Calculated properties

Compound	Space group	Theory	Reflectance (λ = 450 nm) [%]	Reflectance (λ = 550 nm) [%]	Reflectance (λ = 633 nm) [%]	Reflectance (λ = 650 nm) [%]
Sr-Zn-Ga compound Sr3ZnGa2	Cmmm	r2SCAN	60	61	65	65
LaNiPt	P-6m2	r2SCAN	53	54	54	55
NbAuZn4	P6/mmm	r2SCAN	36	46	47	48
V2WSi2	P4/mbm	r2SCAN	46	49	53	53
BaIn2As (barium indium arsenide)	P4mm	r²SCAN+rVV10	55	47	46	46
In-Sn-Bi compound In5Sn4Bi2	C2/m	r2SCAN	85	87	87	87
Co-Ni-Al compound Co3NiAl4	P4/mmm	r2SCAN	38	45	48	48
LaNiAuAl5	Imm2	r2SCAN	59	61	58	58
V-Re-Os compound V6ReOs	P4/mmm	r2SCAN	53	57	57	58
CeNi2	Fd-3m	r2SCAN	61	66	60	58
Ca-Pd-Bi compound CaPd2Bi2	P21/m	r2SCAN	40	44	50	52
Ca3Au3Si (calcium gold silicide)	C2/m	r2SCAN	47	49	56	58